vdW-DF3-opt1 gives CaSrP4 (space group C2, #5) (at 1 gigapascals) (remark: doubtful: the k-mesh, or the interpolation on it, may be too coarse) a N(E) within ~0.2 eV of EF of 0.280 states/eV per atom.

LDA predicts that RhV (space group Cmmm, #65) ([010] axis strained uniaxially by -2.25%) has a N(E) within ~0.2 eV of EF of 0.857 states/eV per atom and a mean magnitude of the group velocity on the Fermi surface of 2.636 10⁵ m/s.